compound, space group, case, theory, remark, result
β-Si3N4(0001) with 6.0 F and 6.0 NH per nm², -, "recoil ejection of NH from the surface, kick 50° from the outward normal at a random open azimuth to the group NH as a whole, which has 2 N-Si bonds to the surface and whose N lies 1.32 Å below the highest atom, 1.50 nm² cell at 0 K, one trajectory after a recoil of 11.63 eV", r2SCAN molecular dynamics, -, atomic-sphere magnetic moment of the NH group at t = 7.16 fs 0.00 Bohr magnetons; atomic-sphere magnetic moment of the NH group at t = 19.71 fs 1.05 Bohr magnetons; atomic-sphere magnetic moment of the NH group at t = 43.71 fs 1.23 Bohr magnetons; atomic-sphere magnetic moment of the NH group at t = 64.84 fs 1.25 Bohr magnetons; atomic-sphere magnetic moment of the NH group at t = 80.56 fs 1.26 Bohr magnetons; atomic-sphere magnetic moment of the NH group at t = 94.06 fs 1.26 Bohr magnetons
GaAs (gallium arsenide), -, "As-vacancy pair (As_Ga–V_Ga), lowest-energy configuration for each charge state", DD-r2SCAN, -, "relaxation volume for q = -2, E_F at the VBM -8.5 Å^3; relaxation volume for q = -2, E_F at the CBM -45.0 Å^3; formation energy shift per percent of tensile biaxial (001) strain, q = -2, at E_F = E_V 46 meV/%; dE_f/dε for uniaxial stress ∥ [110] (ε > 0 in tension, q = -2, E_F = E_VBM, min. over orientations) 15 meV/%; formation energy change per unit tensile strain under [110] uniaxial stress, highest value over orientations, q = -2, E_F at the valence band maximum 30 meV/%"
IrSi (iridium silicide), Pnma, 0.2 at.% Ir-rich, RPBE + transition-state theory with r2SCAN vibrations, "the same calculation in r2SCAN missed its lab check on diffusion in compounds; the perfect crystal would probably distort at 0 K; a lower path may exist; the crystal distorts easily, so it may depend on the cell; may not be converged with the cell's size", "diffusion activation energy Q of Si in the c direction at 300 °C (net atomic transport, not tracer) 1.87 eV; lg D of Si parallel to c at 100 °C, mass-transport diffusivity rather than tracer diffusivity, D in cm² s⁻¹ -30.6; lg D of Si parallel to c at 300 °C, mass-transport diffusivity rather than tracer diffusivity, D in cm² s⁻¹ -21.8; lg D of Si parallel to c at 400 °C, mass-transport diffusivity rather than tracer diffusivity, D in cm² s⁻¹ -19.3"
underdense amorphous InGaZnO4 of density 5.53 g/cm³, -, "O atom (bonded to 3 In at 2.00 to 2.10 Å), no defects, quench #3", LAK on r2SCAN geometries, such values missed their lab check; a learned potential made the glass, electric quadrupole coupling constant C_Q of the O-17 nucleus 5.61 MHz
reaction MoCl* → Mo* + Cl* on Mo(321) precovered with 7.2 Cl per nm², -, surface cell area 1.11 nm², rev-vdW-DF2, "the barrier may be far too high, as the path may not begin at the reactant's lowest pose; the saddle has no imaginary mode on a rigid slab; the layer rearranges into a higher form than its reference, and a lower one may exist", "d_TS(Mo-Cl), breaking bond 3.84 Å; Bader charge on the adsorbate in the transition state (net) -0.56 e; ZPE difference between transition state and initial state -0.01 eV"
gas-phase dissociative electron attachment e⁻ + SnMe3(CF3) → SnMe2(CF3) + CH3⁻, -, -, PBE0-D3(BJ)//ωB97X-D3(BJ), not checked against measurements, thermochemical threshold at 0 K 2.98 eV
C dangling bond back-bonded to three Si atoms near the interface of SiO2 on the polar (0001) and (000-1) faces of 4H-SiC, -, "0.8 Å into the 4H-SiC from interface 2, the C face, (000-1), of 4H-SiC against SiO2, total charge 0, reaction: C-H → bare C + H on a nearby anion", r2SCAN meta-GGA, "one path at one site in one model; only H's modes are counted, with one too many at the saddle; the same calculation in HSE06 missed its lab check", "change in forward barrier height due to zero-point energy, for hydrogen 0.007 eV; zero-point energy contribution to the forward reaction barrier for deuterium 0.005 eV; ZPVE correction to the reverse reaction barrier with H 0.026 eV; ΔE_ZPE,rev (D) 0.018 eV; ZPE correction to the reaction energy (H) -0.018 eV; change in reaction energy due to zero-point energy, deuterated -0.013 eV"
missing O atom near the interface of amorphous Al2O3 with amorphous InGaZn4O7, -, "1.4 Å into the amorphous InGaZn4O7 from interface 2, total charge 0, reaction: the O vacancy + H2 → 2 H on its cations", HISS, one path at one site in one model; not checked against measurements, "E_a,rev 1.50 eV"